crystal; system; functional; remark; E_seg relative to the most stable site in bulk Ru (negative if bound) [eV]
O guest atom in an interstitial hole of the asymmetric 77° (9 -5 -4 -3)/(-3 8 -5 -7) grain boundary of A3 (hcp) Ru; stability rank 47 (of 116 sites, from the most stable down) by ML interatomic potential, 1.09 solute atoms per nm² of area; RPBE; not checked against measurements; -0.96